crystal & symmetry & theory & result \\
\hline
ScMgB & P$\bar{3}$m1, trigonal & r²SCAN & shear modulus μ 49 GPa; modulus of elasticity in tension 120 GPa \\
SrNi$_{2}$In$_{3}$ & P6/mmm, hexagonal & GGA-PBE & ρ$_{calc}$ 6.99 g/cm³; formation energy with respect to competing phases 94 meV per atom; cohesion energy 3.21 eV atom⁻¹; electronic DOS g(E$_{F}$) 0.71 per eV per atom \\
Pb$_{2}$FeOsO$_{6}$ & I4/m, tetragonal & r2SCAN+U & volume 12.4 Å3/atom \\
YRh2B & Pnma & r²SCAN & shear modulus μ 41 GPa; modulus of elasticity in tension 114 GPa \\